## gaseous HfCl2(NMe2)2, name: dichlorobis(dimethylamido)hafnium
ωB97M-V//ωB97X-D3(BJ) results
change in cation energy upon geometry optimization from the neutral structure: -0.61 eV